Simulation summary

According to DFT-HSE06, the strontium lead telluride SrPb2Te3 (#164) has an enthalpy of formation of -0.9 eV per atom.
According to DFT-PBEsol, In2GaBi3 intermetallic (#8) (remark: without LO-TO splitting) has a highest Γ-point phonon frequency of 120 1/cm.